Calculated properties

According to optB86b-vdW+U, NiCO5 (space group P1) (remark: doubtful: the run may have ended in a false, metastable or unconverged electronic or spin state) has a largest local magnetic moment (spin contribution) of 1.615 μ_B.
At the HSE06+D3 level, an isolated sheet of ordered MoS0.5SeTe0.5 (space group Cm) (2 layers) (remark: doubtful) shows a valence band maximum below the vacuum level of 5.76 eV.